{"formula": "the reaction HF* → F* + H* on Si-terminated PtSi(011) (axes b < a < c) precovered with 5.7 F per nm²", "case": "1.58 nm² cell", "xc": "r2SCAN+rVV10//rev-vdW-DF2", "remark": "the same calculation in rev-vdW-DF2 missed its lab check on clean surfaces' barriers; the surface itself rearranges; counts from the reactant's rearranged layer; the top may be too high, as its layer is in a higher form than the reactant's", "E_TS − E(gas-phase reactant) [eV]": 0.90, "transition-state destabilization relative to the clean surface, both energies referenced to the gas (positive = less stable) [eV]": 0.94}
{"formula": "NH3* → NH2* + H* on Cp-precovered Ru(10-15) (1.8 Cp/nm²)", "case": "surface cell area 1.69 nm²", "xc": "RPBE//rev-vdW-DF2", "remark": "any barrier to entering the layer is left out", "E_TS − E(gas-phase reactant) [eV]": 0.60}
{"formula": "reaction Ir(C2H4)2(Cp)* → Ir(cyclo[CCHCHCHCH])(C2H4)2* + H* on Ir(111) precovered with 3.7 NH per nm²", "case": "surface cell area 1.61 nm²", "xc": "optB88-vdW//rev-vdW-DF2", "remark": "the same calculation in rev-vdW-DF2 missed its lab check on clean surfaces' barriers; the layer has a lower arrangement that the search missed; the layer rearranges into a lower form than its reference; the search may have missed a lower arrangement of the layer; any barrier to entering the layer is left out", "E_TS − E(gas-phase reactant) [eV]": -0.63}
{"formula": "I2* → 2 I* on Ni/Si-terminated NiSi(111) at 13.0 O nm⁻² precoverage", "case": "surface cell area 1.16 nm²", "xc": "r2SCAN+rVV10//rev-vdW-DF2", "remark": "the same calculation in rev-vdW-DF2 missed its lab check on clean surfaces' barriers; the layer has a lower arrangement that the search missed; the surface itself rearranges; counts from the reactant's rearranged layer; the top may be too high, as its layer is in a higher form than the reactant's; may include a further rebuilding of the surface; any barrier to entering the layer is left out; only an estimate, as no saddle converged; the top lies below the separated reactants or products", "E_TS − E(gas-phase reactant) [eV]": -1.01}